compound	system	method	TS I···H distance (bond cleavage) [Å]	imaginary frequency of the transition state (magnitude, rigid slab) [cm-1]	net Bader charge on the adsorbate in the activated complex [e]	zero-point vibrational energy correction to the forward reaction barrier [eV]
reaction HI* → H* + I* on Ru(0001) precovered with 1.9 (EtCp) per nm²	lateral cell area: 1.59 nm²	rev-vdW-DF2	1.85	578	-0.08	-0.03